cubic Cs<sub>3</sub>TeO<sub>4</sub>F (space group P-43m, No. 215), (111)-plane biaxial strain: -1.5% by DFT (r2SCAN) -> calculated bandgap 3.84 eV
Ta2MoLi (space group P4/mmm), on the lattice of Ta2MoZn by WC -> calculated bandgap 0.00 eV
monoclinic Rh<sub>3</sub>Pt<sub>6</sub>Zn<sub>2</sub>Cd (space group C2/m, No. 12) by vdW-DF2 -> calculated bandgap 0.00 eV
monoclinic YAlHfN<sub>2</sub> (space group C2/m, No. 12) by optB86b-vdW -> calculated bandgap 0.00 eV